Calculated properties

[transition-state theory on HSE06-D3(BJ)//r2SCAN+rVV10 with a ωB97M-V cluster correction] α-cristobalite SiO2(101) surface with 4.9 single silanol groups/nm², reaction O-SiH2Me* + H2O → O-SiHMe(OH)* + H2 (co-reactant's ligand exchange; following O-H* + SiH3Me → O-SiH2Me* + H2; the grafted Si is bonded to one O of the surface), 1.63 nm² cell (remark: r2SCAN+rVV10 missed its lab check on barriers): log10 of the rate of crossing the barrier in s⁻¹ (from the gas at 1 Torr, per free site, 100 °C) = -10.9, log10 of the rate of crossing the barrier in s⁻¹ (from the gas at 1 Torr, per free site, 200 °C) = -8.7, log10 of the rate of crossing the barrier in s⁻¹ (from the gas at 1 Torr, per free site, 300 °C) = -7.2, log10 of the rate of crossing the barrier in s⁻¹ (from the gas at 1 Torr, per free site, 400 °C) = -6.2, log10 of the rate constant of crossing the barrier in s⁻¹ (from the adsorbed state, 100 °C) = -8.5, log10 of the rate constant of crossing the barrier in s⁻¹ (from the adsorbed state, 200 °C) = -4.6
[transition-state theory on rev-vdW-DF2//r2SCAN+rVV10] Ge(111) with a monolayer of H (one on each outermost Ge atom), etch step (*Ge)3Ge(CH3) + H2O(g) → (*Ge)2Ge(CH3)(OH) + *GeH (H2O breaking the Ge-Ge back bond), 1.25 nm² cell (remark: r2SCAN+rVV10 missed its lab check on barriers): log10 of the rate of crossing the barrier in s⁻¹ (from the gas at 1 Torr, per free site, 25 °C) = -29.9, log10 of the rate of crossing the barrier in s⁻¹ (from the gas at 1 Torr, per free site, 250 °C) = -16.4, log10 of the rate of crossing the barrier in s⁻¹ (from the gas at 1 Torr, per free site, 600 °C) = -9.0, log10 of the rate constant of crossing the barrier in s⁻¹ (from the adsorbed state, 25 °C) = -24.0